First-principles data

* surface reaction CH₃NH_ads → CH₃N_ads + H_ads on tetragonal MoSi₂(110) terminated by both Mo and Si atoms: r2SCAN+rVV10//rev-vdW-DF2 (remark: not checked against measurements) reaction energy with each species adsorbed separately -0.45 eV
* clean Ge(001)-(2×1) apart from the reaction site, reaction SiCl3* → SiCl2* + Cl* (decomposition of an adsorbed fragment; the group's Cl moves to a surface Ge atom that is bonded to its site, and its Si atom bonds to a surface Ge atom that is bonded to its site) at neighbouring atoms of two dimers in one row (Ge-SiCl3 and Ge-Cl), 2.56 nm² simulation cell: rev-vdW-DF2//r2SCAN+rVV10 (remark: not checked against measurements) ΔEr (product at best site found) 0.02 eV
* dissociation of adsorbed CH₃I into adsorbed CH₃ and I on the Co/Si-terminated CoSi₂(110) surface: rev-vdW-DF2 (remark: not checked against measurements) reaction energy with each species adsorbed separately -1.18 eV
* (0001)-oriented beta-Si₃N₄ with surface concentrations of 6.0 NH₂/nm2 and 6.0 NH/nm2, reaction N-SiHCl2* + N → N-SiCl2* + NH (hydrogen abstraction by a radical; following N-H* + SiHCl3 → N-SiHCl2* + HCl; the grafted Si is bonded to one NH of the surface), computational cell spanning 1.50 nm^2: r2SCAN+rVV10 (remark: not checked against measurements) overall reaction energy ΔE (isolated reactants → isolated products) 0.31 eV, net energy change for adsorption plus surface reaction, starting from separated reactants and excluding product desorption 0.09 eV, E_des of the gas-phase product 0.22 eV
* reaction CuCl* → Cu* + Cl* on Al/Cu-terminated θ-CuAl2(101): rev-vdW-DF2 (remark: this method puts whole depositions too far uphill) reaction energy with each species adsorbed separately -0.16 eV
* decomposition of SiH₃CH₃* to SiH₂CH₃* + H* over silicon-terminated TaSi₂(101̄2) with preadsorbed bromine (7.9 atoms/nm²), periodic surface cell of 1.53 square nanometres: RPBE//rev-vdW-DF2 (remark: not checked against measurements; the surface itself rearranges; an adsorbed state may be short-lived; the layer rearranges into a higher form than its reference, and a lower one may exist; the layer has a lower arrangement that the search missed; may include a further rebuilding of the surface) reaction energy with each species adsorbed separately 1.04 eV
* (100)-(2×1) Si₀.₅Ge₀.₅ with one F on each dimer atom, etch step F(g) → F (on its neighbour Si), with the surface's Si-Si parted (the first reaction of F• near the Ge-Si back bond of (*Ge)(*Si)(*SiF)GeF), near the site: one Si atom starts bonded to Si at 2.34, Si at 2.37, Si at 2.37, Ge at 2.40 Å, 1.22 nm² cell: r2SCAN+rVV10 (remark: not checked against measurements; one random arrangement of the alloy) reaction energy referenced to the separated reactants -3.40 eV
* hydroxylated bixbyite In₂O₃(111) (3.4 bridging OH nm⁻²), reaction O-H* + O-In(OH)2* → (O)2In(OH)* + H2O (condensation; following O-H* + InMe3 → O-InMe2* + CH4 and then O-InMe2* + H2O → O-InMe(OH)* + CH4 and then O-InMe(OH)* + H2O → O-In(OH)2* + CH4; the grafted In is bonded to one O and one OH of the surface), 1.78 nm² simulation cell: r2SCAN+rVV10 (remark: not checked against measurements) reaction energy to separated products at the most favourable site found 1.39 eV